{"compound": "HfNb2Si2C5", "space_group": "R3m", "method": "r²SCAN-L", "E_f [eV/atom]": -0.03}
{"compound": "ZrZnSi", "space_group": "P-6m2", "method": "OFR2", "electronic density of states near the Fermi level (within about 0.2 eV) [states/eV per atom]": 0.148}
{"compound": "SrCaNi2Si2", "space_group": "P4mm", "method": "r2SCAN", "cell parameter a [Å]": 4.093, "unit-cell parameter c [Å]": 7.117, "mass density [g/cm^3]": 4.197, "mean NN distance [Å]": 2.570, "Sr–neighbour distance averaged over the 8 closest atoms [Å]": 3.162}
{"compound": "KSnFI2", "space_group": "P21/m", "method": "rVV10", "remark": "without LO-TO splitting", "highest phonon wavenumber at q = 0 (without LO–TO splitting) [cm^-1]": 369}
{"compound": "FeCoNi2", "space_group": "P4/mmm", "method": "HSE06", "E_f [eV/atom]": -0.24}
{"compound": "inverse spinel magnesium orthostannate", "space_group": "Imma", "method": "HSE06", "calculated direct band gap [eV]": 4.484}
{"compound": "Mo5WPt2", "space_group": "C2/m", "method": "r2SCAN", "electronic density of states near the Fermi level (within about 0.4 eV) [states/eV per atom]": 0.789, "highest zone-center phonon frequency of the computed cell [cm^-1]": 228.4, "ΔE_mix vs. P2/m Mo3Pt and P2/m W3Pt [meV per atom]": -3.468}
{"compound": "Ba2Zn2SiSn", "space_group": "P-6m2", "method": "mBEEF", "remark": "doubtful: it includes the strain energy of another functional's geometry", "E_f [eV/atom]": -0.48}